Calculated properties

r2SCAN gives CaIrAl6 in P4/mmm a plasma frequency of 5.24 eV, a rms Fermi velocity of 7.88 ×10⁵ m/s, a resistivity times mean free path of 14.7 ×10⁻¹⁶ Ω m², a lowest plasma frequency of 4.40 eV, a highest plasma frequency of 5.62 eV and a resistivity times mean free path along best axis of 12.7 ×10⁻¹⁶ Ω m².

r2SCAN gives Co1 Ni1 Pt2 in Cmmm a plasma frequency of 6.22 eV, a rms Fermi velocity of 5.33 ×10⁵ m/s, a resistivity times mean free path of 8.13 ×10⁻¹⁶ Ω m², a lowest plasma frequency of 5.80 eV, a highest plasma frequency of 6.85 eV and a resistivity times mean free path along best axis of 6.15 ×10⁻¹⁶ Ω m².

r2SCAN gives Al3 Os1 U2 in P6₃/mmc a plasma frequency of 2.52 eV, a rms Fermi velocity of 2.37 ×10⁵ m/s, a resistivity times mean free path of 24.1 ×10⁻¹⁶ Ω m², a lowest plasma frequency of 2.52 eV, a highest plasma frequency of 2.53 eV and a resistivity times mean free path along best axis of 18.1 ×10⁻¹⁶ Ω m².

r2SCAN gives La2AlSi in P21/m a plasma frequency of 2.07 eV, a rms Fermi velocity of 3.35 ×10⁵ m/s, a resistivity times mean free path of 40.8 ×10⁻¹⁶ Ω m², a lowest plasma frequency of 0.92 eV, a highest plasma frequency of 2.94 eV and a resistivity times mean free path along best axis of 21.8 ×10⁻¹⁶ Ω m².